r²SCAN+rVV10 predicts that B2C3Ce3 (No. 65) has a density of 6.86 g cm⁻³, an energy above the convex hull of competing phases of 82 meV/atom, an E_coh per atom of 6.51 eV atom⁻¹ and a density of states at the Fermi level of 0.54 per eV per atom.